compound; space group; system; method; result
Sr2SiCO6; #155; biaxial ε_∥ = +2%, (0001) plane; DFT (PBE); "ΔE vs. the undeformed cell 3.915 meV per atom; mean in-plane stress (negative in compression) 2.049 GPa"
Ti4ZnPbC2; #187; uniaxial strain ε = -1% along [11-20]; DFT (PBE); "ΔE vs. the undeformed cell 1.159 meV per atom; uniaxial stress (+ tensile, − compressive) -2.474 GPa"
hexagonal diamond Si; P63/mmc; -0.5% uniaxial strain along [1-100]; PET-OMat-S (machine-learned potential); "ΔE vs. the undeformed cell 0.247 meV per atom; uniaxial stress (+ tensile, − compressive) -0.801 GPa"
eta-AuSn4; Ccce; -0.8% biaxial strain in the (010) plane; PET-OMAD-S (machine-learned potential); "ΔE vs. the undeformed cell 0.743 meV per atom; mean in-plane stress (negative in compression) -0.607 GPa"